{"compound": "amorphous SiO2 slab with 4.1 Si-bound CH3 groups per nm² of surface", "system": "etch step (*O)2Si(CH3)2 + H2O(g) → (*O)Si(CH3)2(OH) + *OH (H2O breaking the Si-O back bond), attack on the 1.64 Å bond of the Si with pre-reaction bonds to O (1.64, 1.65 Å) and C (1.84, 1.85 Å), in a cell of 1.45 nm²", "method": "RPBE//r²SCAN+rVV10", "remark": "not checked against measurements; may include the release of crowding strain; one patch of a glass that a learned potential made; one site of one small amorphous model", "ΔE (separated reactants → product) [eV]": -0.38}
{"compound": "reaction Rh(chd)* → Rh* + chd* on Rh(111)", "system": "chd: 1,3-cyclohexadiene", "method": "r²SCAN+rVV10//rev-vdW-DF2", "remark": "this method puts whole depositions too far uphill; the slab's lower magnetic state isn't used", "reaction energy relative to isolated adsorbed species, without coadsorbate interactions [eV]": 0.04}
{"compound": "Br loss from SiBrCl2* to give SiCl2* and Br* on the Si-terminated (210) facet of TiSi (axis convention b < c < a)", "method": "RPBE//rev-vdW-DF2", "remark": "not checked against measurements", "reaction energy relative to isolated adsorbed species, without coadsorbate interactions [eV]": -0.02}
{"compound": "the reaction (Cp)* → cyclo[CCHCHCHCH]* + H* on Si-terminated PtSi(011) (axes b < a < c)", "method": "RPBE//rev-vdW-DF2", "remark": "not checked against measurements", "reaction energy relative to isolated adsorbed species, without coadsorbate interactions [eV]": -0.25}
{"compound": "otherwise clean Si0.5Ge0.5(001)-2×1 with its in-plane lattice constant fixed to that of Si (strain −2.0%)", "system": "reaction Cl* + H* → HCl(g) (recombinative desorption) at the two atoms of one dimer (Si-Cl and Ge-H), surface supercell of 2.36 nm²", "method": "r²SCAN+rVV10", "remark": "not checked against measurements; one random arrangement of the alloy", "reaction energy ΔE_r to the isolated products [eV]": 2.50, "ΔE_rxn (adsorbed products, before desorption) [eV]": 2.36, "E_des (product) [eV]": 0.14}
{"compound": "CHNC* → CH* + CN* on Ru(0001)", "method": "RPBE//rev-vdW-DF2", "remark": "not checked against measurements", "reaction energy relative to isolated adsorbed species, without coadsorbate interactions [eV]": -0.91}
{"compound": "Mo(NH)Cl3* → Mo(HCl)NCl2* on the Mo/N-terminated β-Mo2N(001) surface", "method": "rev-vdW-DF2", "remark": "this method puts whole depositions too far uphill; the program warned about an electronic state; a bond is so stretched that an adsorbate may be little more than its pieces", "reaction energy relative to isolated adsorbed species, without coadsorbate interactions [eV]": 2.07}
{"compound": "reaction Al(acac)(CH3)2* → Al(acac)(CH3)* + CH3* on Mo(111)", "system": "acac: acetylacetonate", "method": "r²SCAN+rVV10//rev-vdW-DF2", "remark": "this method puts whole depositions too far uphill", "reaction energy relative to isolated adsorbed species, without coadsorbate interactions [eV]": -0.77}
{"compound": "CCCCC* → CCCC* + C* on Ni/Si-terminated NiSi(111)", "method": "RPBE//rev-vdW-DF2", "remark": "not checked against measurements; the surface itself rearranges", "reaction energy relative to isolated adsorbed species, without coadsorbate interactions [eV]": 0.01}
{"compound": "β-Si3N4(0001) with a NH2 coverage of 6.0 nm⁻² and a NH coverage of 6.0 nm⁻²", "system": "etch step (*N)2SiF2 + F2(g) → (*N)SiF3 + *NF (F2 breaking the Si-N back bond; once the site has reacted with 1 HF; the site also has a dative bond to *NH2), cell area 1.50 nm²", "method": "RPBE//r²SCAN+rVV10", "remark": "not checked against measurements", "ΔE_rxn (separated reactants → product) [eV]": -2.36}
{"compound": "reaction SiH3* → SiH2* + H* on Si-terminated ZrSi2(021) (axes c < a < b)", "method": "optB88-vdW//rev-vdW-DF2", "remark": "not checked against measurements", "reaction energy relative to isolated adsorbed species, without coadsorbate interactions [eV]": -0.17}
{"compound": "dissociation of adsorbed CH3N(CH)CH2CN(CH2)CH3 into adsorbed CH3N(CH)CH2CN(CH)CH3 and H on Co(0001)", "method": "r²SCAN+rVV10//rev-vdW-DF2", "remark": "not checked against measurements; its magnetic state may differ from rev-vdW-DF2's", "reaction energy relative to isolated adsorbed species, without coadsorbate interactions [eV]": -0.01}